Computed values

With r²SCAN+rVV10, we obtain for EuSc2Te4 [P2/m] an occupied Te 5s band centre relative to E$_F$ of -11.31 eV, a 5p orbital population per Te atom (occupied states) of 4.6 and an occupied Te 5p band centre relative to E$_F$ of -2.91 eV.
Calculations on HgIn4Te3 [P2/c] with r²SCAN+rVV10 yield an occupied Te 5s band centre relative to E$_F$ of -11.52 eV, a 5p orbital population per Te atom (occupied states) of 4.2 and an occupied Te 5p band centre relative to E$_F$ of -3.18 eV.
With r²SCAN+rVV10, we obtain for monoclinic Sn$_6$As$_2$Te$_3$Se [#12] an occupied As 4p band centre relative to E$_F$ of -3.12 eV, a 5s orbital population per Te atom (occupied states) of 1.8, an occupied Te 5s band centre relative to E$_F$ of -11.44 eV, a 5p orbital population per Te atom (occupied states) of 4.3, an occupied Te 5p band centre relative to E$_F$ of -3.00 eV and a 4p orbital population per Se atom (occupied states) of 4.5.
Calculations on rhombohedral Y$_8$BiAs$_3$Te$_4$ [#166] with r²SCAN+rVV10 yield an occupied Te 5p band centre relative to E$_F$ of -4.18 eV.
Calculations on BiCu2Se3 [C2/m] with r²SCAN+rVV10 yield an occupied Se 4p band centre relative to E$_F$ of -2.93 eV.
With r²SCAN, we obtain for rhombohedral LaTi$_4$Se$_8$ [#166] an occupied Se 4p band centre relative to E$_F$ of -3.50 eV.
Calculations on orthorhombic UVC$_2$ [#62] with r²SCAN yield an occupied C 2p band centre relative to E$_F$ of -3.24 eV.
With r²SCAN+rVV10, we obtain for trigonal NaAgSbBr$_6$ [#149] an occupied Br 4p band centre relative to E$_F$ of -2.29 eV.
With r²SCAN, we obtain for hexagonal HfTiInC [#187] an occupied In 5p band centre relative to E$_F$ of -2.66 eV, a 2p orbital population per C atom (occupied states) of 3.3 and an occupied C 2p band centre relative to E$_F$ of -3.53 eV.
Calculations on tetradymite-type Hf2PTe2 [R-3m] with r²SCAN+rVV10 yield an occupied Te 5p band centre relative to E$_F$ of -2.69 eV.
With r²SCAN+rVV10, we obtain for tetragonal CuSnSb$_2$ [#122] an occupied Sb 5s band centre relative to E$_F$ of -9.24 eV, a 5p orbital population per Sb atom (occupied states) of 3.5 and an occupied Sb 5p band centre relative to E$_F$ of -2.65 eV.
Calculations on monoclinic Ba$_2$Sn$_2$As$_2$P [#12] with r²SCAN+rVV10 yield an occupied As 4s band centre relative to E$_F$ of -10.13 eV, a 4p orbital population per As atom (occupied states) of 4.2, an occupied As 4p band centre relative to E$_F$ of -1.96 eV, a 3p orbital population per P atom (occupied states) of 4.4 and an occupied P 3p band centre relative to E$_F$ of -1.95 eV.